First-principles data

Compound	Space group	Case	Method	Remark	Result
La4PS3	I4/mmm	-	r2SCAN	-	volume 26.1 Å³ per atom
InAg2Y3	P4/mmm, No. 123	-	PET-OMAD-S (machine-learned potential)	-	formation energy -0.42 eV per atom
Ba4PdRh7Cd4	Cm	-	HSE06	doubtful: it includes the strain energy of another functional's geometry	formation energy -0.28 eV per atom
GaNiCe	P-62m, No. 189	neutral Va_Ga defect, 27-atom cell	r2SCAN	-	mean outward shift of the defect site's first shell of neighbours 0.027 Å; largest shift of a host atom 0.232 Å
Mo2WZrS8	P-6m2, No. 187	-	GFN1-xTB (tight binding)	doubtful: it relaxed to a cell whose proportions differ from the given one's by over 8%	density of states within about 0.4 eV of the Fermi level 0.167 states/eV per atom
(110) NbBiO4 surface	Cmc2_1, No. 36	3.8 Å film	MS2	doubtful: it includes the strain energy of another functional's geometry	surface energy 0.40 J/m²
(001) NbTiSc2Ge2 surface	P-4m2, No. 115	7.3 Å film	r2SCAN+SOC	-	work function 2.69 eV
AlMnAg2S4	C2, No. 5	-	HSE06	-	largest spin moment on one atom 4.292 μB
Ga2In2Mg7	C2/m, No. 12	Cd_In defect, 1 in 6	r2SCAN	-	substitution energy 0.04 eV
Pd9HfMg2	P4/mmm, No. 123	-	HSE06	-	density of states within about 0.4 eV of the Fermi level 0.550 states/eV per atom
Y7Co2Te2	Imm2	Se substituting for Te (8-fold site), 1 in 6	SevenNet-l3i5 (machine-learned potential)	-	substitution energy -0.53 eV
NbSc6O12	R-3, No. 148	neutral Va_Sc defect, 38-atom cell	r2SCAN	-	density of states within about 0.4 eV of the Fermi level 0.337 states/eV per atom